We ran rev-vdW-DF2 on the band of the torsion of CH3 bonded to C (one mode per cell) at the reacting site after the step O-H* + SiMe3(NEt2) → O-SiMe2(NEt2)* + CH4 on amorphous SiO2 with a surface OH density of 4.1 nm⁻² (1.5 nm² cell) (remark: not checked against measurements; one small patch, and a learned potential made the glass; the product may have lower forms; less sure, as it couples to atoms that were held) and found that its infrared intensity per cell for polarization perpendicular to the surface is 0.4 km/mol. When the band of the Ge-B stretch of BH2 bonded to Ge and Si (mixed with the Si-B stretch of BH2 bonded to Ge and Si; one mode per cell) at the reacting site after the step B2H6(g) → BH3* + BH3(g) (at the two atoms of one dimer (bare Si and bare Ge)) on otherwise H-covered Si(001)-2×1 (2.4 nm² cell) is calculated with r²SCAN+rVV10 (remark: not checked against measurements; the product may have lower forms), the infrared intensity per cell for polarization perpendicular to the surface is 0.3 km/mol.